Computed values

1. amorphous Ga-Zn oxide (Ga:Zn = 5:1), O atom (neighbours Ga at 1.84 Å (which has 4 O), Ga at 1.86 Å (3 O), Zn at 1.94 Å (4 O); 3.36 Å from the defect) at an O vacancy holding one H (charge 0; as H on metal; the missing O was bonded to 3 Ga; nearest metals Ga at 1.7 Å, Ga at 2.2 Å, Ga at 2.3 Å, Zn at 3.2 Å and Ga at 3.5 Å): HSE06 on r²SCAN geometries (remark: a learned potential made the glass; this form is never the stable one in HSE06) net s spin on the atom (in its PAW sphere) 0.008 electrons, net p spin on the atom (in its PAW sphere) 0.048 electrons
2. non-crystalline Al2O3 with 7.2 surface OH groups per square nanometer, MoO2Cl2 adsorbed on a full inhibitor layer of hexafluoroacetylacetone (enol) (bound by Hhfac + OH* → C5HO2F6* + H2O; 2.7 per nm²), less one molecule per cell,, 1.11 nm² cell: transition-state theory on optB88-vdW//r²SCAN+rVV10 (remark: not checked against measurements; one patch of a glass that a learned potential made; the slab has a lower form; with estimated vibrations) log10 of the rate constant of molecular desorption in s⁻¹ (250 °C) 12.3
3. ordered Hf0.5Zr0.5O2 (Pc), O_i–W_Hf center, an ordered alloy, in its lowest form at each charge: HSE06 (remark: the supercell may bias an open shell's anisotropy; not checked against measurements) change in formation energy at a hydrostatic volume change of -1.5% (charge -1, Fermi level at the valence band top) 96 meV, change in formation energy at a hydrostatic volume change of +1.5% (charge -1, Fermi level at the valence band top) -89 meV, change in formation energy at -2% biaxial strain in the (001) plane (charge -1, Fermi level at the valence band top) 18 meV, change in formation energy at +2% biaxial strain in the (001) plane (charge -1, Fermi level at the valence band top) -121 meV, change in formation energy at -1% strain under uniaxial stress along [100] (charge -1, Fermi level at the valence band top) 19 meV, change in formation energy at +1% strain under uniaxial stress along [100] (charge -1, Fermi level at the valence band top) -30 meV
4. bare C54-TiSi2(001), N atom (bonded to 2 C and Hf, and to Ti of the surface; one of 2 alike) of intact adsorbed HfCp(NMe2)3, coverage 0.64 per nm²: PBEsol ΔSCF on r²SCAN+rVV10 geometries (remark: not checked against measurements; the thin slab distorts; the surface is metastable, as it has a lower form; partly dissociated, with a bond stretched by over 18%) core-level N 1s binding-energy shift (relative to N bonded to 2 C and Hf in gaseous HfCp(NMe2)3, after adding the adsorbate-free surface's work function) -0.72 eV
5. α-cristobalite SiO2(101) with 4.9 single silanols per nm², C atom (in C3H8ClOSi; bonded to 3 H and C) of the adsorbed product of the step O-Si(nPr)Cl2* + H2O → O-Si(nPr)Cl(OH)* + HCl (earlier: Si(nPr)Cl3 binds at O-H and loses Cl as HCl), coverage 0.61 per nm²: r²SCAN+rVV10 (remark: the product may have lower forms) bond length C-H 1.09 Å, bond length C-C 1.52 Å, height above the adsorbate-free surface's top heavy atom 1.6 Å
6. two-atom system of uncharged Zn and Se in free space, lowest electronic state found, head-on collision, by centre-of-mass energy: scalar-relativistic PBE0 (remark: not checked against measurements) distance of closest approach (at 1000 eV) 0.581 Å, distance of closest approach (at 3000 eV) 0.4044 Å
7. amorphous ternary oxide containing gallium and zinc in a mole ratio of 1 to 2, Zn atom (bonded to 4 O; 2.72 Å from the defect) at interstitial H (charge +1; as a hydroxyl; nearest metals Zn at 2.5 Å, Zn at 2.5 Å, Zn at 2.7 Å, Zn at 2.9 Å and Zn at 3.2 Å): LAK on r²SCAN geometries (remark: such values missed their lab check; a learned potential made the glass; includes a lasting rearrangement of the glass) quadrupole coupling C_Q of ⁶⁷Zn 20.1 MHz
8. Cl loss from SiBr2Cl* to give SiBr2* and Cl* on the Si-terminated (210) facet of TiSi (axis convention b < c < a): harmonic transition-state theory on optB88-vdW//rev-vdW-DF2 (remark: the same calculation in rev-vdW-DF2 missed its lab check on barriers) log10 of the forward rate constant in s⁻¹ (200 °C) 10.8, log10 of the forward rate constant in s⁻¹ (300 °C) 11.1, log10 of the forward rate constant in s⁻¹ (400 °C) 11.4, log10 of the backward rate constant in s⁻¹ (300 °C, per site at unit coverages) 9.1
9. BAs (F-43m), in shear on (111) along [-1-12], other stresses relaxed: r2SCAN distance between the B-As neighbours that the load stretches most (at 0% shear strain) 2.072 Å, distance between the B-As neighbours that the load stretches most (at 1.4% shear strain) 2.073 Å, distance between the B-As neighbours that the load stretches most (at 3.5% shear strain) 2.074 Å, distance between the B-As neighbours that the load stretches most (at 7% shear strain) 2.080 Å, distance between the B-As neighbours that the load stretches most (at 10.5% shear strain) 2.089 Å, distance between the B-As neighbours that the load stretches most (at 14% shear strain) 2.103 Å
10. ferroelectric LN (R3c), Ti_Li: HSE06 (remark: less sure for a partly filled d or f shell; the host's gap is unsure; this method missed its lab check) transition level above valence band (+3/+2) 3.75 eV, transition level below conduction band (+3/+2) 1.48 eV
11. Ru(NH2)3⁺ → NH2⁺ + Ru(NH2)2 (gas phase): ωB97M-V//ωB97X-D3(BJ) (remark: not checked against measurements; a ground state's spin is unsure) dissociation energy at 0 K 6.73 eV
12. benzotriazole adsorbed on bare θ-TaN(0001), ending in Ta, coverage 1.12 per nm², intact: rev-vdW-DF2 (remark: the surface is metastable, as it has a lower form) shortest bond from adsorbate N to surface Ta 2.10 Å
13. TaCl5 over fluorinated m-HfO2(001) (7.6 F_br per nm²), coverage 0.95 per nm², intact: RPBE-D3//r²SCAN+rVV10 (remark: not checked against measurements; one of several forms of this termination; the surface is metastable, as it has a lower form) adsorption energy (negative if bound) -1.07 eV
14. reconstructed hydroxylated hexagonal La2O3(0001) (OH-terminated) with 7.5 OH/nm² replaced by Br, 1.20 nm² cell: HSE06//r²SCAN+rVV10 (remark: a rebuilt layer, which a real surface needn't reach) highest occupied level of the slab's upper half (relative to vacuum) -7.21 eV, lowest unoccupied level of the slab's upper half (relative to vacuum) -2.03 eV
15. clean TiN(100) surface, inhibitor layer of 1-hexyne (bound by BuCCH → C6H9* + ½ H2), 1.78 nm² cell: optB88-vdW//r²SCAN+rVV10 (remark: r2SCAN+rVV10 missed its lab check on layers' densities and losses; its electronic state is in doubt) reaction energy per added molecule (from 3.9 to 4.5 per nm²) -0.26 eV, reaction energy per added molecule (from 4.5 to 5 per nm²) -0.76 eV
16. breaking of the In-N bond in a cluster model of InN, In(OH)2(H2O)-NH2, on reaction with OH⁻ in the aqueous phase, 3 further explicit waters, etchant at 1 mol/L, hydrolysis: ωB97M-V/C-PCM//B3LYP-D4 (remark: this method missed its lab check; the metal has fewer neighbors than in many solids, so may react far more easily than its film; the metal may hold too few waters; ωB97M-V's barriers on metals are below measured ones) Gibbs energy barrier at 25 °C (largest rise from the reactants or any minimum reached first) 23.2 kJ/mol, log10 of the Eyring rate per bond in s⁻¹ (25 °C, 1 mol/L of etchant) 8.7
17. C2H4 overlayer on RhAl(110) with both Al and Rh exposed, 1.01 nm² cell: rev-vdW-DF2 (remark: not checked against measurements) mean adsorption energy per adsorbate (negative if bound) (1.0 per nm²) -1.10 eV, mean adsorption energy per adsorbate (negative if bound) (2.0 per nm²) -1.11 eV, mean adsorption energy per adsorbate (negative if bound) (3.0 per nm²) -1.04 eV, mean adsorption energy per adsorbate (negative if bound) (4.0 per nm²) -0.98 eV, mean adsorption energy per adsorbate (negative if bound) (4.9 per nm²) -0.88 eV, mean adsorption energy per adsorbate (negative if bound) (5.9 per nm²) -0.84 eV
18. a single Ru adatom on Ru(0001) with Pb in a quarter of its top layer: transition-state theory on r²SCAN+rVV10 with PBEsol's prefactor (remark: not checked against measurements; the adatom is metastable, as it's lower once it enters or rearranges the surface; the program warned about an electronic state; the slab's magnetism may be an artefact; the added element's arrangement is assumed) rate per path of hopping in the easiest direction (25 °C) 0.00012 s⁻¹, rate per path of hopping in the easiest direction (100 °C) 0.26 s⁻¹, rate per path of hopping in the easiest direction (250 °C) 1600 s⁻¹, rate per path of hopping in the easiest direction (400 °C) 200000 s⁻¹
19. disilicon dinitride oxide (Si2ON2) (Cmc2_1), B_i: HSE06 (remark: a lower state may be missing; the host's gap may be too narrow; this method missed its lab check) transition level above valence band (0/-1) 3.22 eV, transition level below conduction band (0/-1) 3.37 eV, transition level above valence band (-1/-2) 5.34 eV, transition level below conduction band (-1/-2) 1.25 eV
20. amorphous InGaZnO4, O atom (bonded to 2 Ga and 1 Zn; 2.74 Å from the defect) at interstitial H (charge -1; as a hydroxyl; nearest metals Ga at 2.2 Å, Ga at 2.5 Å, Ga at 2.7 Å, Zn at 2.8 Å and In at 3.0 Å): r2SCAN (remark: such values missed their lab check; a learned potential made the glass; metals trap two of the electrons, and in HSE06 such forms are almost never as stable as charge +1; includes a lasting rearrangement of the glass) quadrupole coupling C_Q of ¹⁷O 5.14 MHz, field-gradient asymmetry η 0.67
21. amorphous Si3N4 surface with 4.3 NH2 nm⁻² and 4.3 NH nm⁻², reaction [CHO2]* + Mo(CO)6 → [CHO2]Mo(CO)5* + CO at a full inhibitor layer of HCOOH (bound by HCOOH + NH2* → CHO2* + NH3; 4.3 per nm²), less one molecule per cell,, 1.16 nm² cell: r²SCAN+rVV10 (remark: not checked against measurements; its edge-sharing tetrahedra may be unusually reactive; one patch of a glass that a learned potential made; the slab has a lower form) transition-state energy (relative to the separated reactants) 0.62 eV, activation barrier (from the adsorbed state) 1.28 eV, reaction energy (from the separated reactants to the adsorbed products) 0.02 eV, reaction energy (from the separated reactants to the separated products) 0.27 eV
22. 4H-carborundum (P6_3mc), Re_C, on the 2a site with 4 Si neighbours at a mean 1.89 Å, in the growth that favours it most, with chemical potentials relative to the elements of -0.12 eV for Re and 0 eV for C: r²SCAN with HSE06 band edges (remark: not converged with the cell's size; not checked against measurements) formation energy with Fermi level at valence band top (charge +2) 5.60 eV, formation energy with Fermi level at valence band top (charge +1) 6.50 eV, formation energy with Fermi level at valence band top (charge 0) 8.43 eV, formation energy with Fermi level at valence band top (charge -1) 10.96 eV, formation energy with Fermi level in mid gap 8.07 eV
23. wurtzite Al0.67Sc0.33N alloyed with Y at 2.08% of the cation sites, stress-free, one quasi-random Al31Sc16YN48 cell: r²SCAN+rVV10 (remark: this method missed its lab check) electromechanical coupling kt² 21.6 %
24. the gas-phase abstraction Co(tmeda)Cl2 + CH3 → Co(tmeda)Cl + CH3Cl, tmeda: tetramethylethylenediamine: transition-state theory with Eckart tunneling on PBE0-D3(BJ)//ωB97X-D3(BJ) (remark: not checked against measurements) log10 of the rate constant in cm³ molecule⁻¹ s⁻¹ (100 °C, high-pressure limit) -27.1, log10 of the rate constant in cm³ molecule⁻¹ s⁻¹ (200 °C, high-pressure limit) -24.4, log10 of the rate constant in cm³ molecule⁻¹ s⁻¹ (300 °C, high-pressure limit) -22.6, log10 of the rate constant in cm³ molecule⁻¹ s⁻¹ (400 °C, high-pressure limit) -21.3